Computed values

ordered Ga₀.₅Al₀.₅P (#31) / DFT (PBE) / Hill shear modulus 48.95 GPa / polycrystalline Young's modulus (Hill) 121.9 GPa / Poisson's ratio from the Hill-averaged bulk and shear moduli 0.245 / empirical Vickers hardness estimate 7.391 GPa / polycrystalline longitudinal elastic wave velocity v_l 6.782 km/s
TlI, two-dimensional structure / r2SCAN meta-GGA / ionization potential (IP) 5.48 eV
Mn₄TiSnO₈ (#119) / PBE+U / a-axis lattice constant 6.274 Å / c-axis lattice parameter 8.842 Å
ordered In₀.₂₅Ga₀.₃₇₅Al₀.₃₇₅N (#6) / PET-OMat-S (machine-learned potential) / volume per atom 12.3 A^3/atom
Si₄GeC₃ (#215), +2% strain applied along the [111] axis / DFT-LDA / computed VBM–CBM gap 0.00 eV
CuZnO₂ (#156) / DFT (PBEsol) / crystal density 5.810 g/cm3 / mean nearest-neighbour distance 1.948 Å / a-axis lattice constant 3.189 Å / c-axis lattice parameter 10.44 Å / ⟨d⟩ from the Cu site to its 4 NNs 1.947 Å
CsKHfF6 (P3m1), +2.4% biaxial strain in the (0001) plane / DFT (PBEsol) / strain perpendicular to the (0001) plane -1.826 %
NiCO₃ (#167) / revTPSS / computed VBM–CBM gap 2.12 eV
marcasite FeS2 (Pnnm), +0.8% uniaxial strain along [001] / DFT (PBE) / energy relative to the unstrained structure 0.715 meV/atom / uniaxial stress (+ tensile, − compressive) 2.117 GPa
Pb₂AlBiO₆ (#225), at 4 GPa / r2SCAN meta-GGA (remark: doubtful) / computed smallest direct gap 0.873 eV
BiAsSe2Te (R3m), on the lattice of BiSbSe2Te / r2SCAN+D3(BJ) / computed smallest direct gap 0.629 eV
FeYAsS (P4/nmm), spins alternating (100) planes / WC (remark: doubtful: it includes the strain energy of another functional's geometry) / total energy with respect to the ferromagnetically initialised solution -23.45 meV per Fe atom